Simulation summary

compound	space group	system	functional	remark	result
HCN* → CH* + N* on Si-terminated tetragonal WSi2(112) with 12.1 N/nm² preadsorbed	-	supercell area of 1.24 nm²	RPBE//rev-vdW-DF2	the surface itself rearranges; the layer rearranges into a higher form than its reference, and a lower one may exist; the layer has a lower arrangement that the search missed; the barrier may be too high, as the path starts above the reactants' lowest state; the saddle has no imaginary mode on a rigid slab; counts from the reactant's rearranged layer; the top may be too high, as its layer is in a higher form than the reactant's; may include a further rebuilding of the surface; a lower path, on which other bonds change too, may exist; the barrier may be too low, as DFT didn't follow the whole path	reverse activation barrier from the separately adsorbed products 2.05 eV
the reaction Si3H8* → SiH3SiH2SiH2* + H* on Si-terminated MnP-type RhSi(011) (axes b < a < c) precovered with 4.4 PF3 per nm²	-	1.58 nm² cell	RPBE//rev-vdW-DF2	it may split as it lands; the saddle has no imaginary mode on a rigid slab; the reactant is unbound in this method, so this means little	activation barrier relative to the adsorbed reactant 0.78 eV
diffusion of the Si self-interstitial along the Σ3 (112)[1-10] symmetric tilt grain boundary in fluorite CoSi2	-	-	RPBE	not checked against measurements; the defect's lowest form includes an antisite, and might come apart	migration barrier in the easiest direction minus the bulk's, plus the segregation energy -2.16 eV
amorphous-phase InGaZnO4 with a clean, unfunctionalized surface	-	etch step Cl2(g) → Cl (on 1 O) + Cl (on 1 Zn) (Cl2 breaking its Cl-Cl bond), cell area 1.16 nm²	rev-vdW-DF2//r2SCAN+rVV10	not checked against measurements; one patch of a glass that a learned potential made; the molecule's bond ends only stretched, and its full parting wasn't followed	energy change on forming the product from the separated reactants -1.09 eV
reconstructed fluorinated h-La2O3(0001) with F, after adsorption of 5.0 HF per nm²	-	removal of one surface atom as LaF3(g), 1.20 nm² supercell	rev-vdW-DF2//r2SCAN+rVV10	not checked against measurements; a rebuilt layer, which a real surface needn't reach; an upper bound	removal energy at the easiest site found, with any ligands taken from the surface 4.55 eV
alpha-quartz SiO2	P3_221	carbon replacing silicon paired with a fluorine interstitial defect, N↑ − N↓ equivalent to 1 μB at q = -2 and 0 μB at q = -3	HISS	it has rearranged away from the named sites; the pair isn't bound at some charges; an unsure charge correction	mass-weighted displacement ΔQ between charge states -2 and -3 15.27 amu^½ Å; max. atomic displacement, -2/-3 1.71 angstrom
H_i defect in amorphous In-W-Zn oxide, cation ratio In:W:Zn = 3:1:2	-	average of O sites with first-shell composition In1Zn2	r²SCAN	a learned potential made the glass; not checked against measurements	energy relative to the average O site, charge +1 0.15 eV
zinc-blende ZnS	F-43m	interstitial Fe, in the growth that favours it most, with chemical potentials relative to the elements of 0 eV for Fe	r2SCAN with HSE06 band edges	a lower state may be missing; not checked against measurements	defect formation energy of the +2 charge state for E_F at the valence band edge -0.47 eV; defect formation energy of the +1 charge state for E_F at the valence band edge 0.84 eV; defect formation energy of the 0 charge state for E_F at the valence band edge 3.57 eV; defect formation energy of the -1 charge state for E_F at the valence band edge 7.30 eV; E_form (E_F at midgap) 2.52 eV
Ge(100)-(2×1), with one OH and one H on each dimer, and every OH on the same side of the row	-	etch step (*Ge)2(*GeH)Ge(OH) + HF(g) + HF(g) → (*Ge)2(*GeH)GeF + HF(g) + H2O(g) (HF replacing OH, with a second HF as the proton's relay), at the Ge that starts bonded to O at 1.80, Ge at 2.44, Ge at 2.45 and Ge at 2.52 Å, whose 1.80 Å bond breaks, 1.28 nm² cell	HSE06-D3(BJ)//r2SCAN+rVV10	not checked against measurements	co-adsorption energy of the two reactant molecules (negative if bound) -1.54 eV; net energy change from isolated reactants to isolated products -0.23 eV; reaction energy ΔE_r (free reactants to adsorbed products, desorption excluded) -1.14 eV; ΔE for desorbing both volatile reaction products 0.91 eV
bare (0001) surface of α-Al2O3	-	recoil ejection of Al from the surface, one trajectory, outermost Al atom with 3 Al-O bonds to the surface given 24.06 eV at 50° from the outward surface normal, random unshadowed azimuth, cell area 1.37 nm², T = 0 K	r2SCAN molecular dynamics	-	normal kinetic energy of the Al atom at 6.42 fs 10.14 eV; normal kinetic energy of the Al atom at 11.98 fs 9.54 eV; normal kinetic energy of the Al atom at 18.84 fs 6.81 eV; normal kinetic energy of the Al atom at 26.41 fs 5.22 eV; normal kinetic energy of the Al atom at 35.58 fs 3.84 eV; normal kinetic energy of the Al atom at 45.47 fs 2.82 eV
the aqueous cleavage of the Si-Si bond of Si(SiH3)(OH)2-SiH3 (a cluster model of silicon) by OH⁻	-	6 further explicit waters, etchant at 1 mol/L, associative path	ωB97M-V/SMD//B3LYP-D4	this method missed its lab check	overall free-energy barrier ΔG‡ (25 °C, largest climb from the reactants or any earlier minimum) 53.3 kJ/mol; log10 k (Eyring, per bond, k in s⁻¹, 25 °C, 1 M etchant) 3.5; common logarithm of the per-bond second-order rate constant k_2 in L mol⁻¹ s⁻¹ (Eyring theory, 25 °C, infinite dilution) 7.8
HfZrO4	Pc	Pt on Hf's site, polar orthorhombic phase, Hf and Zr in alternate (001) planes, charge +1, spin 1/2, about C1 symmetry, nucleus: Hf with 7 O at 2.01 to 2.43 Å, 2.43 Å from the atom with the most spin	DD-PBE0 on HSE06 geometries	-	net unpaired spin inside the atomic Voronoi polyhedron -0.004 electrons